Computed values

[r²SCAN] Au6In2Bi [C2/m, #12]: average nearest-neighbor distance at the 10-coordinate Bi site = 3.019 Å